Simulation summary

DFT (PBEsol) run on Bi1 In2 Te1 in Cmcm, (001) surface plane, 12.4 Å thin film (remark: doubtful) finished: near-Fermi-level density of states (DOS, window half-width ≈ 0.2 eV) = 0.304 states/eV per atom
r²SCAN+rVV10 run on Au1 Pt2 Sr6 in P-31m, (10-10) surface plane, 12.9 Å thin film (remark: doubtful) finished: near-Fermi-level density of states (DOS, window half-width ≈ 0.2 eV) = 0.492 states/eV per atom
DFT (PBEsol) run on Cu2 Ni3 Ru2 in R-3m finished: near-Fermi-level density of states (DOS, window half-width ≈ 0.2 eV) = 1.276 states/eV per atom, spin polarization near EF = -44.52 %, arithmetic mean of the Voigt and Reuss shear moduli = 92.79 GPa, VRH-averaged elastic modulus E = 244.8 GPa, C11 = 379.5 GPa, C12 = 183.3 GPa
DFT (r2SCAN) run on Co2 Cu1 Ti3 in P-3m1, (10-10) surface plane, 14.5 Å thin film (remark: doubtful) finished: near-Fermi-level density of states (DOS, window half-width ≈ 0.2 eV) = 0.672 states/eV per atom, spin polarization near EF = 18.77 %, largest single-site spin moment (m_max) = 1.533 μB
DFT (r2SCAN) run on CuPtSb in Cmce, (001) surface, 9.7 Å film finished: near-Fermi-level density of states (DOS, window half-width ≈ 0.2 eV) = 0.468 states/eV per atom
DFT (r2SCAN) run on Co3 Pt1 Rh1 in R3m, (11-20) surface plane, 7.8 Å thin film finished: near-Fermi-level density of states (DOS, window half-width ≈ 0.2 eV) = 0.924 states/eV per atom, spin polarization near EF = -53.10 %, largest single-site spin moment (m_max) = 2.158 μB
DFT (PBEsol) run on Ag1 Fe2 Pd8, (100) surface slab, ~13 Å thick, indexed on the ordered crystal's axes, outermost Fe replaced by Mn finished: near-Fermi-level density of states (DOS, window half-width ≈ 0.2 eV) = 0.779 states/eV per atom, spin polarization near EF = -17.37 %, largest single-site spin moment (m_max) = 4.100 μB
DFT (PBEsol) run on CaNiSi3 in I4mm, (100) surface, 8.1 Å film finished: near-Fermi-level density of states (DOS, window half-width ≈ 0.2 eV) = 0.421 states/eV per atom
MS-PBEl run on Ir5 Pt1 in P4/mmm finished: near-Fermi-level density of states (DOS, window half-width ≈ 0.2 eV) = 0.991 states/eV per atom
hybrid DFT (HSE06) run on Au1 Pd1, (100) surface slab, ~9 Å thick ({0001} of the parent hexagonal lattice), outermost Au replaced by Ag finished: near-Fermi-level density of states (DOS, window half-width ≈ 0.2 eV) = 0.389 states/eV per atom
DFT (PBEsol) run on Ag2 F8 Ga1 Ni1 in Cmmm, (010) surface plane, 11.1 Å thin film finished: near-Fermi-level density of states (DOS, window half-width ≈ 0.2 eV) = 0.399 states/eV per atom, spin polarization near EF = -11.43 %, largest single-site spin moment (m_max) = 1.242 μB
hybrid DFT (HSE06) run on Sc3Ir2Cu in Cmmm finished: near-Fermi-level density of states (DOS, window half-width ≈ 0.2 eV) = 0.437 states/eV per atom
DFT (r2SCAN) run on La3IrPd2Sn3 in P-62m, (10-10) surface, 19.6 Å film finished: near-Fermi-level density of states (DOS, window half-width ≈ 0.2 eV) = 0.398 states/eV per atom
hybrid DFT (HSE06) run on Ir3 Mo1 Ti4 in I4/mmm, (100) surface plane, 10.9 Å thin film finished: near-Fermi-level density of states (DOS, window half-width ≈ 0.2 eV) = 0.401 states/eV per atom
optB86b-vdW run on Au1 Pd2 Sn4 in R-3m, (10-11) surface plane, 11.2 Å thin film finished: near-Fermi-level density of states (DOS, window half-width ≈ 0.2 eV) = 0.326 states/eV per atom
hybrid DFT (HSE06) run on Hf1 N4 Nb1 Zr2 in P4/mmm, (110) surface plane, 4.5 Å thin film finished: near-Fermi-level density of states (DOS, window half-width ≈ 0.2 eV) = 0.412 states/eV per atom
DFT (PBEsol) run on In1 Ni2 Sc2, (100) surface slab, ~7 Å thick, indexed on the ordered crystal's axes finished: near-Fermi-level density of states (DOS, window half-width ≈ 0.2 eV) = 0.738 states/eV per atom
DFT (r2SCAN) run on Ag1 Pd6 Zn2 in Fmmm, (001) surface plane, 12.0 Å thin film finished: near-Fermi-level density of states (DOS, window half-width ≈ 0.2 eV) = 0.523 states/eV per atom
DFT (r2SCAN) run on B2 Gd1 Ru2 in Fddd finished: near-Fermi-level density of states (DOS, window half-width ≈ 0.2 eV) = 0.352 states/eV per atom, spin polarization near EF = 6.99 %, largest single-site spin moment (m_max) = 6.809 μB
WC run on CaPdBi, (110) film, about 7 Å thick (remark: doubtful) finished: near-Fermi-level density of states (DOS, window half-width ≈ 0.2 eV) = 0.734 states/eV per atom
DFT (r2SCAN) run on Ga1 Rh1 V2 in I4/mmm, (100) surface plane, 8.2 Å thin film finished: near-Fermi-level density of states (DOS, window half-width ≈ 0.2 eV) = 0.912 states/eV per atom
DFT (PBEsol) run on Nb1 Pd1 Ta1 in P4/nmm, (100) surface plane, 4.9 Å thin film finished: near-Fermi-level density of states (DOS, window half-width ≈ 0.2 eV) = 1.058 states/eV per atom
LDA (VWN) run on Ir3 Ru2 Zn1 in P4/mmm finished: near-Fermi-level density of states (DOS, window half-width ≈ 0.2 eV) = 0.727 states/eV per atom
DFT (LDA) run on Ni1 Ti2 in I4/mmm, (110) surface plane, 12.6 Å thin film finished: near-Fermi-level density of states (DOS, window half-width ≈ 0.2 eV) = 1.091 states/eV per atom